Computed values

crystal  symmetry  case  theory  remark  effective mass of electrons [mₑ]
tetragonal Al₂InGaSb₄  P-42m  -  mBJ  -  0.16
monoclinic GaSc₃B₂N₆  Cm  -  vdW-DF-cx  -  1.55
Sc4AlInN6  C2/m  -  PBEsol  -  0.40
monoclinic Bi₂Sb₄Se₆Te₃  C2/m  -  PBE+D3(BJ)  -  0.11
orthorhombic PbBr₂  Pnma  isolated sheet, 1L  rev-vdW-DF2  -  0.33
tetragonal Cd₄Mg₃ZnTe₈  I-4m2  -  r2SCAN  -  0.14
WMoS4  Cm  sheet, 2 layers  PBE  -  0.38
rhombohedral ordered GaTe₀.₅Se₀.₅  R3m  isolated sheet, 1L  optB88-vdW  -  0.15
rhombohedral Sb₂SeTe₂  R3m  isolated sheet, 1L  PBE+D3(BJ)  -  0.11
monoclinic Ga₂Al₂SbAs₃  Pm  -  r2SCAN  -  0.08
orthorhombic GeS  -  -  LDA  doubtful  0.30
H2Zn4AsPO10  P1  -  r2SCAN  -  0.40
Ge4S2SeTe  Pm  sheet, 1 layer  LDA  -  0.21
PbF4  I4/mmm  sheet, 1 layer  PBE+D3(BJ)  -  1.04
monoclinic GeSi₂N₄  Pm  -  GFN1-xTB (tight binding)  doubtful  1.32
Janus SnSSe  P3m1  isolated sheet, 4-layer-thick film  revTPSS  -  0.35
monoclinic Al₅GaP₂As₃Sb  Cm  -  r2SCAN  -  0.33
alpha-ZrNI  -  isolated sheet, 2-layer-thick film  PBE+D3(BJ)  -  0.28
monoclinic GaAlSe₃  Cc  -  PBEsol  -  0.17
monoclinic In₂Ga₃P₂As₃  Cm  -  LAK  -  0.09
monoclinic Mg₂CdHg₂S₂Te₃  Cm  -  LDA  -  0.07
orthorhombic CdMg₂ZnSe₂Te₂  Cmm2  -  PBE  -  0.13
tetragonal Zn₆Te₅Se  P-4m2  -  PBEsol  -  0.08
rhombohedral Na₂TaNbO₆  R3  -  LAK  -  0.76